{"compound": "UHg2", "space_group": "No. 191", "system": "(10-10) face, 8.8 Å thin film", "method": "DFT (PBEsol)", "work function φ [eV]": 4.5}